DFT results

compound; space group; method; result
trigonal sodium lithium yttrium antimonide NaLi2YSb2; P-3m1, no. 164; r²SCAN; "m_h (∥ ab) 0.66 mₑ; hole effective mass along c 0.10 mₑ"
MgCdTeSe; I212121; r2SCAN+rVV10; "m*_h,b 0.61 mₑ; effective hole mass parallel to a 0.64 mₑ; hole effective mass along c 1.1 mₑ"
Na3Ce2AgSe6; C2/m; r2SCAN+rVV10; "effective mass of holes at an angle of 5° to [101] 2.0 mₑ; m*_h,b 5.3 mₑ; effective mass of holes at an angle of 6° to [10−1] 6.9 mₑ"
monoclinic MnMgBi2S4Br2; C2/m, no. 12; r²SCAN; "m_h* (2° from a) 0.68 mₑ; m*_h,b 0.76 mₑ; valence-band hole effective mass at an angle of 2° to the reciprocal axis c* 5.0 mₑ"
orthorhombic MgAlF5·2H2O; Imma, no. 74; r²SCAN; "m*_h,b 3.8 mₑ; hole effective mass along c 23 mₑ; effective hole mass parallel to a 34 mₑ"
monoclinic barium lead oxide BaPbO2; P2_1/c, no. 14; r²SCAN; "m_h* (2° from a) 0.37 mₑ; m*_h,b 1.1 mₑ; valence-band hole effective mass at an angle of 2° to the reciprocal axis c* 3.3 mₑ"
monoclinic zinc cobalt chloride ZnCo2Cl6; C2/c, no. 15; r2SCAN+U+rVV10; "effective hole mass parallel to a 4.4 mₑ; m*_h,b 5.0 mₑ; hole effective mass perpendicular to the ab plane 7.9 mₑ"
monoclinic K6HF5; C2/m, no. 12; r²SCAN; "effective mass of holes at an angle of 5° to [10−1] 20 mₑ; m*_h,b 23 mₑ; effective mass of holes at an angle of 5° to [101] 29 mₑ"
rhombohedral lithium barium vanadium oxide Li2BaV2O7; R32, no. 155; r²SCAN; "m_h (∥ ab) 9.3 mₑ; hole effective mass along c 5.8 mₑ"
tetragonal magnesium zirconium molybdenum oxide MgZrMoO6; P4_2nm, no. 102; r²SCAN; "m_h (∥ ab) 1.9 mₑ; hole effective mass along c 2.5 mₑ"
rhombohedral CuAs2Cl; R3m, no. 160; r2SCAN+rVV10; "m_h (∥ ab) 1.8 mₑ; hole effective mass along c 0.63 mₑ"
Li2Pd(SO4)2; P-1; r²SCAN; "effective mass of holes at an angle of 5° to [110] 5.7 mₑ; effective mass of holes at an angle of 13° to [1−10] 20 mₑ"